DFT results

HSE06 on r2SCAN geometries run on amorphous InGaZnO4 with a low mass density of 5.53 g cm⁻³, Ga atom (bonded to 4 O; 2.87 Å from the defect) at interstitial H (charge -1; as a hydroxyl; nearest metals Zn at 2.5 Å, Zn at 2.5 Å, In at 2.6 Å, Ga at 2.7 Å and Ga at 2.9 Å) (remark: such values missed their lab check; a learned potential made the glass; metals trap two of the electrons, and in HSE06 such forms are almost never as stable as charge +1) finished: ⁷¹Ga quadrupolar coupling constant C_Q = -14.8 MHz
DFT (r2SCAN) run on a-InGaZnO (In:Ga:Zn = 1:2:1), Ga atom (neighbours O at 1.83, 1.83 and 1.85 Å; H at 1.64 Å; nearest metal In at 3.09 Å; 1.64 Å from the defect) at an O vacancy holding one H (charge +1; as H on metal; the missing O was bonded to 1 In, 1 Ga and 1 Zn; nearest metals Ga at 1.7 Å, Zn at 1.9 Å, In at 2.9 Å, Zn at 3.5 Å and Ga at 3.5 Å) (remark: such values missed their lab check; a learned potential made the glass; includes a lasting rearrangement of the glass) finished: ⁷¹Ga quadrupolar coupling constant C_Q = 3.8 MHz, ηQ = 0.53
LAK on r2SCAN geometries run on amorphous Ga-Zn oxide (Ga:Zn = 1:1), Ga atom (bonded to 4 O; 3.69 Å from the defect) at an O vacancy holding two H (charge 0; as two H on metals; the missing O was bonded to 2 Ga and 1 Zn; nearest metals Ga at 1.8 Å, Zn at 1.9 Å, Ga at 2.2 Å, Zn at 3.2 Å and Ga at 3.2 Å) (remark: such values missed their lab check; a learned potential made the glass) finished: ⁷¹Ga quadrupolar coupling constant C_Q = -11.5 MHz
LAK on r2SCAN geometries run on a-InGaZnO (In:Ga:Zn = 1:3:2), Ga atom (bonded to 4 O; 3.00 Å from the defect) at interstitial H (charge -1; as H on metal; nearest metals Ga at 1.6 Å, Zn at 1.8 Å, Ga at 3.0 Å, Ga at 3.3 Å and Zn at 3.4 Å) (remark: such values missed their lab check; a learned potential made the glass; usually not the lowest form at this charge) finished: ⁷¹Ga quadrupolar coupling constant C_Q = 20.0 MHz
DFT (r2SCAN) run on Ga2O3 (amorphous), Ga atom (bonded to 4 O; 3.67 Å from the defect) at an O vacancy holding one H (charge -1; as H on metal; the missing O was bonded to 4 Ga; nearest metals Ga at 1.2 Å, Ga at 1.5 Å, Ga at 3.2 Å, Ga at 3.4 Å and Ga at 3.4 Å) (remark: such values missed their lab check; a learned potential made the glass; metals trap two of the electrons, and in HSE06 such forms are almost never as stable as charge +1) finished: ⁷¹Ga quadrupolar coupling constant C_Q = 15.1 MHz, ηQ = 0.76
HSE06 on r2SCAN geometries run on amorphous In-Ga-Zn oxide (In:Ga:Zn = 2:1:1), Ga atom (bonded to 5 O at 1.90 to 2.00 Å), defect-free, quenched sample 6 (remark: such values missed their lab check; a learned potential made the glass) finished: ⁷¹Ga quadrupolar coupling constant C_Q = 17.5 MHz
DFT (r2SCAN) run on a-InGaZnO (In:Ga:Zn = 1:4:1), Ga atom (neighbours O at 1.84, 1.90, 1.94, 1.96 and 2.03 Å; nearest metal Ga at 2.92 Å; 2.51 Å from the defect) at interstitial H (charge +1; as a hydroxyl; nearest metals Ga at 2.5 Å, Ga at 2.5 Å, Ga at 2.7 Å, Ga at 2.7 Å and Ga at 2.8 Å) (remark: such values missed their lab check; a learned potential made the glass) finished: ⁷¹Ga quadrupolar coupling constant C_Q = 16.4 MHz, ηQ = 0.09
DFT (r2SCAN) run on a-InGaZnO (In:Ga:Zn = 4:2:3), Ga atom (bonded to 5 O at 1.79 to 2.02 Å), quenched, defect-free, sample ID 4 (remark: such values missed their lab check; a learned potential made the glass) finished: ⁷¹Ga quadrupolar coupling constant C_Q = -19.6 MHz, ηQ = 0.64
LAK on r2SCAN geometries run on a-InGaZnO (In:Ga:Zn = 2:3:1), Ga atom (with a share of the trapped electrons; neighbours O at 1.83, 1.88 and 1.94 Å; nearest metal Ga at 2.48 Å; 1.69 Å from the defect) at an O vacancy (charge 0; the missing O was bonded to 1 In and 2 Ga; nearest metals Ga at 1.4 Å, Ga at 1.7 Å, In at 2.3 Å, Ga at 3.5 Å and Zn at 3.6 Å) (remark: such values missed their lab check; a learned potential made the glass) finished: ⁷¹Ga quadrupolar coupling constant C_Q = -21.8 MHz, ηQ = 0.48
r2SCAN with semicore states run on a-InGaZnO (In:Ga:Zn = 4:1:1), Ga atom (bonded to 5 O at 1.88 to 2.07 Å), quenched, defect-free, sample ID 1 (remark: such values missed their lab check; a learned potential made the glass; the sign means little, as η is near 1) finished: ⁷¹Ga quadrupolar coupling constant C_Q = 9.5 MHz
HSE06 on r2SCAN geometries run on amorphous In-Ga mixed oxide with a molar In-to-Ga ratio of 1:1, Ga atom (bonded to 4 O; 2.51 Å from the defect) at interstitial H (charge -1; as H on metal; nearest metals Ga at 1.6 Å, Ga at 2.5 Å, Ga at 2.5 Å, In at 2.9 Å and Ga at 3.2 Å) (remark: such values missed their lab check; a learned potential made the glass; usually not the lowest form at this charge) finished: ⁷¹Ga quadrupolar coupling constant C_Q = -24.4 MHz
LAK on r2SCAN geometries run on a-InGaZnO (In:Ga:Zn = 1:1:4), Ga atom (bonded to 4 O; 3.49 Å from the defect) at an O vacancy holding one H (charge -1; as H on metal; the missing O was bonded to 1 In and 3 Zn; nearest metals Zn at 1.6 Å, Zn at 1.8 Å, In at 2.0 Å, Zn at 2.1 Å and Zn at 3.5 Å) (remark: such values missed their lab check; a learned potential made the glass; it may ionize in a larger cell; metals trap two of the electrons, and in HSE06 such forms are almost never as stable as charge +1) finished: ⁷¹Ga quadrupolar coupling constant C_Q = 15.8 MHz
LAK on r2SCAN geometries run on amorphous Ga-Zn mixed oxide with a molar Ga-to-Zn ratio of 5:1, Ga atom (bonded to 5 O; 2.41 Å from the defect) at interstitial H (charge -1; as a hydroxyl; nearest metals Ga at 2.4 Å, Ga at 2.4 Å, Zn at 2.9 Å, Ga at 2.9 Å and Ga at 3.3 Å) (remark: such values missed their lab check; a learned potential made the glass; metals trap two of the electrons, and in HSE06 such forms are almost never as stable as charge +1) finished: ⁷¹Ga quadrupolar coupling constant C_Q = 17.5 MHz
LAK on r2SCAN geometries run on amorphous Ga-Zn mixed oxide with a molar Ga-to-Zn ratio of 1:2, Ga atom (bonded to 4 O; 3.49 Å from the defect) at interstitial H (charge -1; as a hydroxyl; nearest metals Ga at 2.4 Å, Zn at 2.5 Å, Zn at 2.5 Å, Zn at 2.6 Å and Zn at 3.0 Å) (remark: such values missed their lab check; a learned potential made the glass; it may ionize in a larger cell; metals trap two of the electrons, and in HSE06 such forms are almost never as stable as charge +1) finished: ⁷¹Ga quadrupolar coupling constant C_Q = 24.7 MHz
HSE06 on r2SCAN geometries run on amorphous In-Ga mixed oxide with a molar In-to-Ga ratio of 1:5, Ga atom (bonded to 4 O; 3.80 Å from the defect) at an O vacancy (charge +2; the missing O was bonded to 1 In and 2 Ga; nearest metals Ga at 2.0 Å, In at 2.4 Å, Ga at 2.5 Å, Ga at 3.4 Å and Ga at 3.7 Å) (remark: such values missed their lab check; a learned potential made the glass; the structure isn't a minimum in HSE06; includes a lasting rearrangement of the glass) finished: ⁷¹Ga quadrupolar coupling constant C_Q = 28.6 MHz
DFT (r2SCAN) run on amorphous Ga-Zn mixed oxide with a molar Ga-to-Zn ratio of 2:1, Ga atom (bonded to 4 O; 3.25 Å from the defect) at interstitial H (charge -1; as a hydroxyl; nearest metals Ga at 2.5 Å, Ga at 2.5 Å, Zn at 2.9 Å, Ga at 3.0 Å and Ga at 3.2 Å) (remark: such values missed their lab check; a learned potential made the glass; metals trap two of the electrons, and in HSE06 such forms are almost never as stable as charge +1; includes a lasting rearrangement of the glass) finished: ⁷¹Ga quadrupolar coupling constant C_Q = 18.8 MHz, ηQ = 0.60
LAK on r2SCAN geometries run on a-InGaZnO (In:Ga:Zn = 1:1:2), Ga atom (bonded to 4 O; 3.26 Å from the defect) at interstitial H (charge -1; as H on metal; nearest metals Zn at 1.8 Å, In at 1.9 Å, Zn at 2.9 Å, Ga at 3.0 Å and Zn at 3.2 Å) (remark: such values missed their lab check; a learned potential made the glass; usually not the lowest form at this charge) finished: ⁷¹Ga quadrupolar coupling constant C_Q = 11.3 MHz
LAK on r2SCAN geometries run on amorphous In-Ga-Zn oxide (In:Ga:Zn = 3:2:1), Ga atom (bonded to 4 O at 1.78 to 1.90 Å), defect-free, quenched sample 2 (remark: such values missed their lab check; a learned potential made the glass) finished: ⁷¹Ga quadrupolar coupling constant C_Q = -22.7 MHz
HSE06 on r2SCAN geometries run on a-InGaZnO (In:Ga:Zn = 3:1:2), Ga atom (bonded to 5 O at 1.90 to 2.14 Å), quenched, defect-free, sample ID 5 (remark: such values missed their lab check; a learned potential made the glass) finished: ⁷¹Ga quadrupolar coupling constant C_Q = 33.6 MHz
DFT (r2SCAN) run on a-InGaZnO (In:Ga:Zn = 2:2:1), Ga atom (bonded to 4 O; 3.87 Å from the defect) at interstitial H (charge -1; as H on metal; nearest metals Ga at 1.6 Å, Ga at 2.4 Å, Zn at 2.5 Å, Zn at 3.0 Å and In at 3.5 Å) (remark: such values missed their lab check; a learned potential made the glass; usually not the lowest form at this charge; includes a lasting rearrangement of the glass) finished: ⁷¹Ga quadrupolar coupling constant C_Q = -26.1 MHz, ηQ = 0.62